crystal; case; theory; attractive force drawing SiH3 back to the surface after 53.9 fs [eV/Å]; attractive force drawing SiH3 back to the surface after 62.84 fs [eV/Å]; attractive force drawing SiH3 back to the surface after 71.94 fs [eV/Å]; attractive force drawing SiH3 back to the surface after 82.04 fs [eV/Å]; attractive force drawing SiH3 back to the surface after 92.64 fs [eV/Å]; attractive force drawing SiH3 back to the surface after 104.45 fs [eV/Å]
modified H:Si(110), 1 ML H on top Si sites plus 9.6 H per nm²; recoil ejection of SiH3 from the surface, COM kick to SiH3 along the outward normal, E_recoil = 8.292 eV, 1 Si-Si bond to slab, group's Si at depth 2.44 Å from topmost atom, A_cell = 1.25 nm², T = 0 K, one run; r2SCAN molecular dynamics; 1.07; 1.40; 1.56; 1.56; 1.07; 0.89